Calculated properties

zinc-blende indium monophosphide, P_In-V_In complex, charge -1, atom: P with 4 P at 2.18 to 2.26 Å, part of the defect / r2SCAN ΔSCF (remark: such values missed their lab check, which had only other elements; one k-point can split like atoms by about 0.3 eV) / P 2p core-electron binding energy shift (ΔCEBE) relative to the pristine lattice 2.91 eV / initial-state component of the phosphorus 2p XPS chemical shift, referenced to the defect-free host 2.72 eV / final-state contribution to the P 2p core-level shift relative to the perfect crystal 0.19 eV